Computed values

We ran PET-MAD-S 1.6 (machine-learned potential) on ZrBeSi [P6<sub>3</sub>/mmc] (-2% biaxial strain in the (11-20) plane) and found that its wavenumber of the lowest-lying optical phonon at the Brillouin zone centre (negative if imaginary) is 187.6 cm^-1.